{"formula": "clean monoclinic ZrO2(-111) slab", "case": "Br atom (bonded to O and Zr of the surface) of reacted Br2 (split into Br (on Zr) and Br (on O and Zr)), areal coverage of 0.75 per square nanometer", "xc": "r2SCAN ΔSCF on r2SCAN+rVV10 geometries", "remark": "not checked against measurements; other products may be lower; less sure, as electrons probably drifted into a level that the hole pulls down", "Br 3d5/2 core-electron binding energy shift (ΔCEBE) relative to Br bound to Br in an isolated Br2 molecule [eV]": -1.74, "final-state contribution to the Br 3d5/2 core-level shift relative to Br bonded to Br in gas-phase Br2 [eV]": -2.07}
{"formula": "clean, dimerized Si0.5Ge0.5(100) with p(2x2) dimer buckling", "case": "Br atom (bonded to Si of the surface) of reacted HBr (split into Br (on Si) and H (on Ge)), areal coverage of 0.82 per square nanometer", "xc": "PBEsol ΔSCF on r2SCAN+rVV10 geometries", "remark": "not checked against measurements; one random arrangement of the alloy; other products may be lower", "Br 3d5/2 binding energy minus that of Br bonded to H in gaseous HBr [eV]": -3.35}
{"formula": "OH-terminated α-cristobalite SiO2(101) bearing 4.9 single Si–OH groups per square nanometer", "case": "Br atom (bonded to Ga; accepting an H bond from O; one of 3 alike) of intact adsorbed GaBr3, areal coverage of 0.61 per square nanometer", "xc": "PBEsol ΔSCF on r2SCAN+rVV10 geometries", "remark": "not checked against measurements", "Br 3d5/2 binding energy minus that of Br bonded to Ga in gaseous GaBr3 [eV]": -1.16}
{"formula": "pristine Ir(111)", "case": "Br atom (bonded to Si, and to Ir of the surface; one of 3 alike) of intact adsorbed SiBr4, areal coverage of 0.98 per square nanometer", "xc": "RPBE ΔSCF on r2SCAN+rVV10 geometries", "remark": "not checked against measurements; at best metastable, as a reacted form is lower", "Br 3d5/2 BE shift (after adding the work function of the surface without adsorbates, reference: Br attached to Si in SiBr4 vapor) [eV]": -2.29}
{"formula": "pristine W(110)", "case": "Br atom (bonded to H, and to 2 W of the surface) of intact adsorbed HBr, areal coverage of 0.88 per square nanometer", "xc": "PBEsol ΔSCF on r2SCAN+rVV10 geometries", "remark": "not checked against measurements; at best metastable, as a reacted form is lower", "Br 3d5/2 BE shift (after adding the work function of the surface without adsorbates, reference: Br attached to H in HBr vapor) [eV]": -1.46}
{"formula": "clean β-Si3N4(10-10) surface", "case": "Br atom (bonded to Si of the surface) of reacted HBr (split into Br (on Si) and H (on N)), areal coverage of 0.76 per square nanometer", "xc": "r2SCAN ΔSCF on r2SCAN+rVV10 geometries", "remark": "not checked against measurements; other products may be lower", "Br 3d5/2 binding energy minus that of Br bonded to H in gaseous HBr [eV]": -1.83, "initial-state component of the Br 3d5/2 binding energy shift with respect to Br bound to H in gaseous HBr [eV]": 0.14, "screening contribution to the Br 3d5/2 binding energy shift with respect to Br bound to H in gaseous HBr [eV]": -1.97}
{"formula": "Si(111), with one OH on each top Si atom", "case": "Br atom (no bond to the surface; accepting 3 H bonds from O) of reacted HBr (split into Br (with no bond to the surface) and H (on O)), coverage 0.87 per nm²", "xc": "HSE06 ΔSCF on r2SCAN+rVV10 geometries", "remark": "not checked against measurements; an idealized termination; other products may be lower", "Br 3d5/2 binding energy minus that of Br bonded to H in gaseous HBr [eV]": -4.51}